Simulation summary

Within ωB97M-V//ωB97X-D3(BJ), the gas-phase dissociation TiCpMe2⁻ → TiMe2⁻ + Cp (remark: not checked against measurements; spin-contaminated) is found to have an energy of dissociation at 0 K of 4.21 eV.